Calculated properties

## Cs2MgSn3Se8 [P2_12_12_1, no. 19]
DFT (PBE) results
enthalpy of formation: -0.76 eV per atom

## Th2Se5 [Pbcn, no. 60]
rVV10 results
enthalpy of formation: -1.54 eV per atom

## alpha-cobalt diiodide [P-3m1, no. 164]
HSE06, corrected for spin-orbit coupling results
enthalpy of formation: -0.59 eV per atom
measured: formation enthalpy = -88.7 kJ/mol (298 K)

## rutile germanium oxide [P4_2/mnm, no. 136]
DFT (PBEsol) results
enthalpy of formation: -1.75 eV per atom
measured: formation enthalpy = -580.2 kJ/mol (crII, 298.15 K)

## Pr2Te4O11 [C2/c, no. 15]
r2SCAN meta-GGA results
enthalpy of formation: -1.97 eV per atom

## neodymium ditelluride [P4/nmm, no. 129]
optB86b-vdW results
enthalpy of formation: -1.31 eV per atom

## chalcopyrite cadmium germanium diarsenide [I-42d, no. 122]
vdW-DF2 results
enthalpy of formation: -0.09 eV per atom
measured: formation enthalpy = -0.168 eV/atom

## orthorhombic molybdenum hemicarbide
DFT (PBE) results
enthalpy of formation: -0.14 eV per atom
measured: formation enthalpy = -52.3 kJ/mol (orthorhombic, 298 K)